Calculated properties

When the (001) CoCrSi₂ surface (P2₁) (film thickness 9.0 Å) is calculated with DFT-PBEsol, the mean distance to the nearest neighbour is 2.305 Å, the distance between the film's outermost nuclei is 7.851 Å and the shortest distance between two atoms is 2.238 Å. When the (10-10) Zn₃Si₂GeN₆ surface (P31m) (film thickness 14.0 Å) is calculated with DFT (LDA), the ionization energy is 5.38 eV. We ran DFT-PBEsol on a neutral Si vacancy in beta-Si₃N₄ (28-atom simulation cell) (remark: doubtful: the moment doesn't fit the electron count, so bands are partly filled on this k-mesh) and found that its net spin moment of the cell is 3.694 μB and its largest spin moment on one atom is 0.652 μB. When a neutral Si vacancy (site 1 of 7) in Sn₅Si₇ (P1) (24-atom simulation cell) is calculated with DFT (LDA), the theoretical gap between filled and empty levels is 0.000 eV.